Computed values

compound  symmetry  case  theory  remark  result
Langmuir–Hinshelwood step Si2H6* + Br* → SiH3SiH2* + HBr* on Br-precovered (7.4 Br per nm²), Si-terminated Mo3Si(110)  -  1.35 nm² surface supercell  optB88-vdW//rev-vdW-DF2  the same calculation in rev-vdW-DF2 missed its lab check on clean surfaces' barriers; the layer rearranges into a higher form than its reference, and a lower one may exist; the barrier may be too low, as DFT didn't follow the whole path  reaction barrier referenced to the separately adsorbed reactants 1.45 eV
WN  Pm-3m, no. 221  Y at the W position  DFT (r2SCAN)  not checked against measurements  heat of solution of yttrium (references: bulk Y and bulk W) 1.09 eV
bare anatase TiO2(101)  -  surface O atom (bonded to 2 Ti, and to B of the adsorbate; level with the adsorbate-free surface's top heavy atom) beside intact adsorbed BF3, coverage 0.86 per nm²  r²SCAN on r²SCAN+rVV10 geometries  -  Bader charge on O in the ground state -1.32 e; q_Bader(O) with the core hole (hole charge included) -0.82 e
wurtzite InN  P63mc, no. 186  Pb at the In position, Δμ_Pb = 0 eV, Δμ_In = 0 eV, relative to the elemental phases  r²SCAN with HSE06 band edges  an unsure finite-size correction; not checked against measurements  charge-state +1 formation energy (EF at the VB maximum) 0.35 eV; midgap formation energy 0.69 eV
hexagonal La2O3  P-3m1  Al on La's site next to a vacancy of O, charge -1, at a 4-fold site of O, C1 but nearly Cs symmetry, local vibrational mode: the 2nd highest of 2, mainly a stretch of O-Al  RPBE at r²SCAN's lattice  its lab check passed, but had no case like this; may lie within the host's longitudinal optical band  ν_harm 548 cm^-1
AlN(10-10), with one NH2 on each top Al and one H on each top N  -  Mo atom (bonded to 2 O and 2 Cl, and to 2 N of the surface) of intact adsorbed MoO2Cl2, coverage 1.08 per nm²  r²SCAN+rVV10  -  z coordinate relative to the highest non-hydrogen atom of the slab without adsorbate 1.6 Å
hydroxylated rutile SnO2(110), with 4.7 terminal OH and 4.7 bridging OH per nm²  -  C atom (in C2H6GaO; bonded to 2 H, C and Ga) of the adsorbed product of the step O-GaEt2* + H2O → O-GaEt(OH)* + C2H6 (earlier: GaEt3 binds at O-H and loses Et as C2H6), coverage 0.78 per nm²  HSE06 ΔSCF on r²SCAN+rVV10 geometries  its lab check passed, but had no case like this; the product may have lower forms  BE(C 1s) relative to E_vac of the surface prior to adsorption (single-line experimental calibration) 289.32 eV
Ni at the coincidence interface of Cu(111) with two sheets of graphene  -  most stable site, one solute atom per 0.66 nm², matched at 12:13 surface cells, rotated by 16.1°, graphene strained by -1.5% and -1.5%  r²SCAN+rVV10  an idealized interface, with no sites tried inside the graphene  shortest Ni-Cu distance from the solute 2.47 Å; Bader charge on the Ni solute atom -0.06 e; Voronoi polyhedral volume of the Ni solute atom 11.0 Å^3
zinc-blende GaAs  F-43m, no. 216  defect pair of N at the As position and a Ga-on-As antisite defect, charge -1, Cs symmetry, local vibrational mode: the highest of 3  DFT (r2SCAN)  the cell may be too small  proportion of the vibrational mode's kinetic energy localised on the nitrogen of the defect 0.94; kinetic energy distribution (KED) fraction for one gallium atom 2.05 Å from the defect's nitrogen 0.03; angle of the mode eigenvector to a ⟨111⟩ axis at the defect's nitrogen atom 4 deg
Ni substituting for Si at the (113) twin boundary in C54 TiSi2  -  substituting on the most open Si site, one solute atom per 0.72 nm², with a the shortest axis and c the longest  DFT (r2SCAN)  not checked against measurements; the solute relaxes over 1 Å off that site  segregation energy relative to a substitutional site in bulk TiSi2 (negative = favorable segregation) -1.44 eV
reaction Sc(Me-amd)Cp2* → Sc(cyclo[CCHCHCHCH])(Me-amd)(Cp)* + H* on Al/Sc-terminated Al3Sc(111) precovered with 6.9 H per nm²  -  2.03 nm² cell, Me-amd: N,N'-dimethylacetamidinate  harmonic transition-state theory on optB88-vdW//rev-vdW-DF2  the same calculation in rev-vdW-DF2 missed its lab check on clean surfaces' barriers; the surface itself rearranges; the search may have missed a lower arrangement of the layer; may be too fast, as any rise to the separated fragments isn't counted  lg(k_fwd/s⁻¹) at 200 °C 1.0; lg(k_fwd/s⁻¹) at 300 °C 3.0; lg(k_fwd/s⁻¹) at 400 °C 4.4; log10 of the reactive sticking probability at 300 °C, assuming no blocking by the layer -6.5
clean GaP(110) slab  -  etch step *Ga + *PH2 + HBr(g) → *Ga-Br + PH3(g) (HBr turning PH2 into PH3; once the site has reacted with 2 HBr), surface unit cell of 1.25 nm²  rev-vdW-DF2//r²SCAN+rVV10  not checked against measurements; a higher saddle may lie on the way; the saddle covers only a later part of the step  reaction barrier with respect to the adsorbed reactant 0.72 eV; transition-state energy relative to the separated reactants 0.23 eV
a-InGaZnO4 (cooling rate 270 K/ps)  -  O atom (bonded to 3 In and 1 Zn; 3.85 Å from the defect) at an O vacancy with one H 4.6 Å away (charge +1; as H on metal; the missing O was bonded to 1 In and 3 Zn; the metals nearest to the vacant site are Zn at 1.9 Å, Zn at 2.3 Å, In at 2.6 Å, Zn at 2.9 Å and Ga at 3.2 Å)  HSE06 on r²SCAN geometries  such values missed their lab check; a learned potential made the glass; includes a lasting rearrangement of the glass  nuclear quadrupole coupling constant C_Q of ¹⁷O 1.62 MHz
H–Si(100)(2×1) with one Si–H bond per dimer atom  -  band of the umbrella of CH3 bonded to N (one mode per cell) at the reacting site after the step Si-H* + Hf(NEtMe)4 → Si-NEtMe* + HfH(NEtMe)3, 1.2 nm² supercell  r²SCAN+rVV10  not checked against measurements; the product may have lower forms  out-of-plane IR intensity per cell 0.4 km/mol
third transition state, F⁻(aq) cleavage of Zr-O in Zr(OH)F2-OZr(OH)3 (cluster model of ZrO2)  -  3 further explicit waters, etchant at 1 mol/L, a path on which the metal first binds the new group; at this point: Zr-O breaks  B3LYP-D4/C-PCM  -  Zr–O distance to the leaving group 3.290 Å; abs(ν_imag) 66 cm^-1
gaseous PtF3  -  name: platinum trifluoride  G0W0@ωB97X-D3(BJ)//ωB97X-D3(BJ)  not checked against measurements  electron binding energy of occupied level 13, numbered downward from the highest with degenerate levels taken together 17.2 eV; electron binding energy of occupied level 14, numbered downward from the highest with degenerate levels taken together 17.5 eV; electron binding energy of occupied level 15, numbered downward from the highest with degenerate levels taken together 18.4 eV; electron binding energy of occupied level 16, numbered downward from the highest with degenerate levels taken together 36.2 eV; electron binding energy of occupied level 17, numbered downward from the highest with degenerate levels taken together 37.0 eV